Sr2BiInS5 in Cmc21 was studied in r2SCAN, where its crystal density equals 4.786 g/cc, its avg. NN distance rNN equals 2.663 angstrom, its a-axis lattice constant equals 4.077 angstrom, its cell parameter along the b axis equals 17.93 angstrom, its cell parameter along the c axis equals 12.52 angstrom and its average distance from Sr to its 8 nearest neighbors equals 3.179 angstrom.
Within HSE06, SrBaNaO6I in F-43m, cubic is found to have a crystal density of 5.595 g/cc, an avg. NN distance rNN of 2.115 angstrom, an a-axis lattice constant of 8.238 angstrom, an average distance from Ba to its 12 nearest neighbors of 2.919 angstrom and an average distance from Sr to its 12 nearest neighbors of 2.919 angstrom.
PtSn3S4Se2Te2 in Cm, monoclinic was studied in r²SCAN+D3(BJ), where its crystal density equals 6.035 g/cc, its avg. NN distance rNN equals 2.560 angstrom, its a-axis lattice constant equals 12.15 angstrom, its cell parameter along the b axis equals 7.562 angstrom, its cell parameter along the c axis equals 8.912 angstrom and its ∠(a, c) of the conventional cell equals 132.7 deg.
Within r2SCAN, ZnLaSi in I-4m2, tetragonal is found to have a crystal density of 5.747 g/cc, an avg. NN distance rNN of 2.696 angstrom, an a-axis lattice constant of 4.292 angstrom, a cell parameter along the c axis of 14.58 angstrom and a mean distance between the zinc site and the 3 closest atoms of 2.467 angstrom.
Within r2SCAN, IrMoNb2 in Fm-3m, cubic is found to have a crystal density of 12.05 g/cc, an avg. NN distance rNN of 2.768 angstrom, an a-axis lattice constant of 6.393 angstrom and a mean distance between the iridium site and the 8 closest atoms of 2.768 angstrom.
Within r2SCAN, Sn4S2SeTe in P4mm is found to have a crystal density of 5.544 g/cc, an avg. NN distance rNN of 2.774 angstrom, an a-axis lattice constant of 4.270 angstrom, a cell parameter along the c axis of 12.24 angstrom and a mean distance between the tin site and the 6 closest atoms of 3.045 angstrom.
Bi2SnSr2 in Cmc2_1, orthorhombic was studied in r2SCAN, where its crystal density equals 6.458 g/cc, its avg. NN distance rNN equals 3.156 angstrom, its a-axis lattice constant equals 4.635 angstrom, its cell parameter along the b axis equals 21.93 angstrom, its cell parameter along the c axis equals 7.205 angstrom and its mean distance between the tin site and the 4 closest atoms equals 3.108 angstrom.
Zr6N in P-31m, trigonal was studied in r2SCAN, where its crystal density equals 6.429 g/cc, its avg. NN distance rNN equals 2.257 angstrom, its a-axis lattice constant equals 5.684 angstrom, its cell parameter along the c axis equals 5.182 angstrom and its average Zr-site bond length (first coordination sphere) equals 2.257 angstrom.
In2NaClBr2 in I4/mmm, tetragonal was studied in r2SCAN, where its crystal density equals 3.760 g/cc, its avg. NN distance rNN equals 2.912 angstrom, its a-axis lattice constant equals 4.526 angstrom, its cell parameter along the c axis equals 19.31 angstrom and its mean distance between the sodium site and the 6 closest atoms equals 3.062 angstrom.
Within r2SCAN, rock-salt MgSe in Fm-3m is found to have a crystal density of 4.186 g/cc, an avg. NN distance rNN of 2.736 angstrom, an a-axis lattice constant of 5.472 angstrom and a mean distance between the magnesium site and the 4 closest atoms of 2.736 angstrom. In the lab, it shows a density of 4.21 g/cm³ (rock salt) and a = 5.45 Å (rock-salt, 298 K).
Within r2SCAN, BeZn4S4Se in R3m is found to have a crystal density of 4.135 g/cc, an avg. NN distance rNN of 2.279 angstrom, an a-axis lattice constant of 3.777 angstrom, a cell parameter along the c axis of 46.59 angstrom and a mean distance between the beryllium site and the 4 closest atoms of 2.227 angstrom.
Within PBEsol, C15 Cr2Zr in Fd-3m, cubic is found to have a crystal density of 7.399 g/cc, an avg. NN distance rNN of 2.636 angstrom, an a-axis lattice constant of 7.051 angstrom and a mean distance between the zirconium site and the 16 closest atoms of 2.956 angstrom. Measurements on it find a = 7.207 Å (C15 Cu2Mg type, high-temperature phase). Measurements on Cr2Zr (phase not stated) find a density of 6.8 g/cm³.
TiNbTaSi6 in P2, monoclinic was studied in r2SCAN, where its crystal density equals 6.320 g/cc, its avg. NN distance rNN equals 2.560 angstrom, its a-axis lattice constant equals 4.750 angstrom, its cell parameter along the b axis equals 6.567 angstrom, its cell parameter along the c axis equals 4.763 angstrom and its ∠(a, c) of the conventional cell equals 119.9 deg.
Within r²SCAN+rVV10, rocksalt ZnS is found to have a crystal density of 5.046 g/cc, an avg. NN distance rNN of 2.521 angstrom, an a-axis lattice constant of 5.043 angstrom and a mean distance between the zinc site and the 6 closest atoms of 2.521 angstrom. In the lab, ZnS (wurtzite, P63mc) shows a density of 4.11 g/cm³ (300 K).
Sr2Ba3N2S2 in Cm, monoclinic was studied in r2SCAN, where its crystal density equals 4.416 g/cc, its avg. NN distance rNN equals 2.741 angstrom, its a-axis lattice constant equals 14.76 angstrom, its cell parameter along the b axis equals 4.971 angstrom, its cell parameter along the c axis equals 8.397 angstrom and its ∠(a, c) of the conventional cell equals 124.0 deg.
Within r2SCAN, ZnAl2HfN4 in I-42m is found to have a crystal density of 6.201 g/cc, an avg. NN distance rNN of 1.943 angstrom, an a-axis lattice constant of 4.500 angstrom, a cell parameter along the c axis of 9.357 angstrom and a mean distance between the hafnium site and the 4 closest atoms of 2.042 angstrom.
Within r2SCAN, Zn4Sr3 in Immm, orthorhombic is found to have a crystal density of 4.332 g/cc, an avg. NN distance rNN of 2.897 angstrom, an a-axis lattice constant of 4.399 angstrom, a cell parameter along the b axis of 4.562 angstrom, a cell parameter along the c axis of 20.04 angstrom and an average Zn-site bond length (first coordination sphere) of 2.618 angstrom.
ZnCd5Te4Se2 in Cm, monoclinic was studied in HSE06, where its crystal density equals 5.594 g/cc, its avg. NN distance rNN equals 2.668 angstrom, its a-axis lattice constant equals 23.37 angstrom, its cell parameter along the b axis equals 4.488 angstrom, its cell parameter along the c axis equals 7.334 angstrom and its ∠(a, c) of the conventional cell equals 90.02 deg.
Within r2SCAN, TaZr3C in Pm-3m, cubic is found to have a crystal density of 8.205 g/cc, an avg. NN distance rNN of 2.466 angstrom, an a-axis lattice constant of 4.554 angstrom and a mean distance between the zirconium site and the 2 closest atoms of 2.277 angstrom.
Ag4AlCa in F-43m, cubic was studied in r2SCAN, where its crystal density equals 6.972 g/cc, its avg. NN distance rNN equals 2.911 angstrom, its a-axis lattice constant equals 7.802 angstrom and its mean distance between the aluminum site and the 16 closest atoms equals 3.270 angstrom.
Ba4Po3Te in Pm-3m, cubic was studied in r2SCAN, where its crystal density equals 5.871 g/cc, its avg. NN distance rNN equals 3.586 angstrom, its a-axis lattice constant equals 7.171 angstrom, its average distance from Po to its 6 nearest neighbors equals 3.586 angstrom and its average distance from Te to its 6 nearest neighbors equals 3.586 angstrom.
Within HSE06, In2NaKBr4 in P2/m, monoclinic is found to have a crystal density of 3.623 g/cc, an avg. NN distance rNN of 3.199 angstrom, an a-axis lattice constant of 7.962 angstrom, a cell parameter along the b axis of 4.596 angstrom, a cell parameter along the c axis of 8.101 angstrom and a ∠(a, c) of the conventional cell of 109.1 deg.
Al5Zn3 in Cmmm, orthorhombic was studied in r2SCAN, where its crystal density equals 4.423 g/cc, its avg. NN distance rNN equals 2.784 angstrom, its a-axis lattice constant equals 7.879 angstrom, its cell parameter along the b axis equals 7.929 angstrom, its cell parameter along the c axis equals 3.979 angstrom and its mean distance between the zinc site and the 12 closest atoms equals 2.799 angstrom.
Within rVV10, PN2F5 in P1, triclinic is found to have a crystal density of 2.011 g/cc, an avg. NN distance rNN of 1.463 angstrom, a shortest F–X distance (X in the first shell) of 1.568 angstrom and a distance from fluorine to the furthest atom in its first coordination sphere of 1.610 angstrom.